SevenNet-l3i5 (machine-learned potential) gives Y4Zn3In (#166) (biaxial ε∥ = -1%, (11-20) plane) a volume of 23.8 Å³ per atom.

DFT-r2SCAN gives Pb2VO4 (I4/mmm) a density of states within about 0.2 eV of the Fermi level of 0.228 states/eV per atom, a spin polarisation near the Fermi level of 99.75 % and a largest spin moment on one atom of 0.916 μB.

PET-OMat-S (machine-learned potential) gives Ca2MgRu2 (#71) a lowest optical phonon at the zone centre (negative if imaginary) of 104.2 cm⁻¹.

PET-OMat-S (machine-learned potential) predicts that Nb4CoNi3Ge4 (I-42m) (remark: without LO-TO splitting) has a top optical phonon of 310 cm⁻¹.